First-principles data

- gas-phase reaction MoF6 + Si(NH2)4 → Mo(NHSi(NH2)3)F5 + HF, second reactant: a molecular model of an amino group; surface modeled: silicon nitride: ωB97X-D3(BJ) r_Mo–N (new bond in product 1) 1.87 Å, BO_Mayer(Mo–N) of the new bond in product 1 1.39, Hirshfeld partial charge on the Mo atom of the first product 1.05 e, H-F bond length in the second product (bond formed by the reaction) 0.93 Å, Mayer bond order of the new H-F bond in the second product 0.97
- methyl-terminated amorphous SiO2 with residual OH (2.8 Si-CH3 and 1.4 OH per nm²), a model of SiOCH, reaction O-H* + RuCp2 → O-Ru(C5H5)* + CpH (RuCp2 = bis(cyclopentadienyl)ruthenium) at a full inhibitor layer of (dimethylamino)trimethylsilane (bound by SiMe3(NMe2) + H* → SiC3H9* + C2H7N; 0.7 per nm²), 1.45 nm² slab cell, gas phase at 10 Pa: transition-state theory on r2SCAN+rVV10 (remark: not checked against measurements; one patch of a glass that a learned potential made; the slab may have a lower form; with estimated vibrations) base-10 logarithm of the per-site net rate in s⁻¹ at 150 °C, assuming no competing reactions -25.7, base-10 logarithm of the per-site net rate in s⁻¹ at 250 °C, assuming no competing reactions -19.9, base-10 logarithm of the per-site net rate in s⁻¹ at 350 °C, assuming no competing reactions -16.1
- the gas-phase dissociation Nb(NtBu)(OH)3⁺ → Nb(NtBu)(OH)2⁺ + OH: ωB97M-V//ωB97X-D3(BJ) (remark: not checked against measurements) dissociation energy at 0 K 3.50 eV
- TiN(111) bearing a full monolayer of O on the next N sites, one third of them capped with H, vs. amorphous SiO2 at 4.1 OH/nm², initial uptake of dicarbonyl(methylcyclopentadienyl)(nitrosyl)molybdenum with no inhibitor, precursor pressure of 10 Pa: transition-state theory on optB88-vdW//r2SCAN+rVV10 (no better than guessing on published processes) (remark: r2SCAN+rVV10 missed its lab check on sticking probabilities; first steps on ideal surfaces, not a film's selectivity; one patch of a glass that a learned potential made; the slab has a lower form; this approach missed its lab check on selectivity; uptake on oxidised TiN may be too low) decades of uptake selectivity, oxidised TiN over SiO2, at 250 °C 0.1, decades of uptake selectivity, oxidised TiN over SiO2, at 350 °C -0.1
- a-Si3N4 surface bearing 4.3 NH2 groups and 4.3 NH groups per nm², tricarbonyl(trimethylenemethane)ruthenium adsorbed on a full inhibitor layer of benzenethiol (bound by PhSH + NH2* → C6H5S* + NH3; 3.4 per nm²), simulation cell cross-section 1.16 nm²: transition-state theory on ωB97M-V//r2SCAN+rVV10 (remark: not checked against measurements; one patch of a glass that a learned potential made; the slab has a lower form; with estimated vibrations) log10 of the rate constant for non-dissociative desorption in s⁻¹ at 150 °C 11.9, log10 of the rate constant for non-dissociative desorption in s⁻¹ at 250 °C 13.0
- ferroelectric t-PbTiO3(001) (P4mm) between (001)-oriented platinum plates with no voltage across them, 17 cation planes thick, ending in PbO, fcc Pt strained to fit the film, single domain, with Ba in place of all the outermost cations at its top interface, at the top electrode: RPBE on r2SCAN+rVV10 geometries (remark: the same calculation in r2SCAN+rVV10 missed its lab check; carriers spilled into the film in r2SCAN+rVV10, so barriers and fields reflect a pinned band edge, not the interface; an interface reacted; includes any change in the interface's bonding) Δφ_Bn on switching P from pointing toward the electrode to pointing away from it 1.47 eV
- TiN (titanium nitride) (space group Fm-3m), freestanding nanowire (growth direction [100], diameter 0.59 nm), 12 atoms per unit cell, composition Ti6N6, T = 300 K, transport along the wire axis: RPBE on rescaled r2SCAN geometries (remark: not checked against measurements) ballistic conductance G_b 4.96 G₀, area-normalized ballistic conductance 1.40 ×10¹⁵ S/m², area-normalized ballistic conductance relative to bulk 1.28, ratio of electrical conductivity to that of the bulk for a common constant relaxation time 0.969
- amorphous In-Ga-Zn oxide (In:Ga:Zn = 10:1:1), O atom (bonded to 3 In at 2.12 to 2.20 Å), defect-free, quenched sample 1: HSE06 on r2SCAN geometries (remark: such values missed their lab check; a learned potential made the glass) ¹⁷O quadrupolar coupling constant C_Q -4.78 MHz
- β-ZrF4 (100) surface, reaction Zr* + 4 F* + HNMe2(g) → Zr vacancy + ZrF3(NMe2)(g) + HF(g) at a top Zr atom (originally bonded to 6 F), 1.54 nm^2 surface supercell: rev-vdW-DF2//r2SCAN+rVV10 (remark: r2SCAN+rVV10 missed its lab check on which materials etch) overall reaction energy per atom removed 3.65 eV
- cassiterite (tin dioxide), vanadium dopant on a tin site: DD-RSH-CAM (remark: this method missed its lab check on levels) zero-phonon line for electron capture in charge state +1 2.88 eV, structural relaxation energy after a defect of charge +1 captures an electron 0.98 eV, average phonon energy ⟨ħω⟩ for electron trapping at a defect of charge +1 82 meV, S (Huang–Rhys, lower bound) for e⁻ capture at q = +1 12.0, configuration-coordinate crossing-point barrier for electron capture by the +1 charge state 0.91 eV, PL peak position for radiative electron capture by the +1 charge state 1.89 eV
- Os substitutional at the Mo site of freestanding single-layer 2H-MoSe2: r2SCAN+rVV10 (remark: a lower bound, as the guest's own compounds aren't counted; not checked against measurements) neutral-state formation energy at Mo-rich chemical potentials, with hexagonal close-packed osmium as the Os source 2.95 eV, neutral-state formation energy at Se-rich chemical potentials, with hexagonal close-packed osmium as the Os source 0.90 eV
- reaction Rh(EtCp)(cod)* → Rh(cyclo[C(CHCH3)CHCHCHCH])(cod)* + H* on Rh(111), cod: 1,5-cyclooctadiene: RPBE//rev-vdW-DF2 (remark: the reactant is unbound in this method, so this means little) activation energy from the adsorbed reactant 0.69 eV
- Si(100)-(2×1) surface with every surface dimer terminated by one Cl per atom, etch step Cl2(g) → Cl (near the surface, with no covalent bond to it) + Cl (on a further Si), with none of the surface's bonds parted (the first reaction of Cl2 near the Si-Ge back bond of (*Ge)SiCl3; once the site has reacted with 2 Cl2; Ge in place of two of the site's Si neighbours), 1.18 nm^2 surface supercell: r2SCAN+rVV10 (remark: includes the strain of a crowded layer) ZPE correction to the activation energy from the adsorbed state -0.01 eV, zero-point energy correction to the transition-state energy, relative to the separated reactants 0.00 eV, zero-point correction to the adsorption energy before reaction 0.01 eV
- decomposition of adsorbed MoO(HCl)(NH2)Cl to adsorbed MoO(NH2)Cl and HCl over the Mo/N-terminated (001) surface of β-Mo2N: harmonic transition-state theory on r2SCAN+rVV10//rev-vdW-DF2 (remark: the same calculation in rev-vdW-DF2 missed its lab check on barriers) log₁₀ of the forward rate constant k_f (s⁻¹) at 200 °C 9.1, log₁₀ of the forward rate constant k_f (s⁻¹) at 300 °C 9.7, log₁₀ of the forward rate constant k_f (s⁻¹) at 400 °C 10.1, log10(k_rev/s⁻¹) at 300 °C, per site at unit coverages 6.1
- the gas-phase dissociative ionization e⁻ + TaH2Cl → TaHCl + H⁺ + 2 e⁻: ωB97M-V//ωB97X-D3(BJ) (remark: not checked against measurements; a ground state's spin is unsure) thermochemical threshold E_th(0 K) 16.73 eV
- conversion of adsorbed AlH(CH3)2Cl and adsorbed RuCl(CO)3 into adsorbed Ru(CH3)Cl(CO)3 and adsorbed AlH(CH3)Cl on Al-terminated RuAl(100): harmonic transition-state theory on optB88-vdW//rev-vdW-DF2 (remark: the same calculation in rev-vdW-DF2 missed its lab check on barriers) log10(k_f/s⁻¹) at 200 °C, per site at unit coverages -6.2, log10(k_f/s⁻¹) at 300 °C, per site at unit coverages -3.1, log10(k_f/s⁻¹) at 400 °C, per site at unit coverages -0.9, log10(k_rev/s⁻¹) at 300 °C, per site at unit coverages 3.2